[DFT (r2SCAN)] Ca₄SiS₂ [Cmcm, orthorhombic]: net magnetization = 0.00 μ_B/atom
[hybrid DFT (HSE06)] SnGeO₃ [R3̄, rhombohedral]: calculated minimum direct energy gap = 4.04 eV, calculated Eg (with SOC) = 3.28 eV
[r2SCAN+rVV10] Al₈InZn₆Sb₉Te₆ [C2, monoclinic]: elastic shear modulus = 28 GPa, elastic modulus (E) = 70 GPa
[DFT (r2SCAN)] Ti₃Ba₆Te₂O₁₈ [Cm, monoclinic]: E_f = -2.79 eV atom⁻¹